Computed values

r2SCAN meta-GGA predicts that Zr2AsN in P63/mmc has a spectral position of the reflectivity minimum of 450 nm and a dip reflectance of 46 %.

r2SCAN meta-GGA predicts that MgRuP in P4/nmm has a spectral position of the reflectivity minimum of 420 nm and a dip reflectance of 37 %.